trigonal Cs3PbGe2Br9 [P-3m1]
functional: r2SCAN+rVV10
electron mass (in the ab plane): 0.26 m_e
electron mass (along c): 0.24 m_e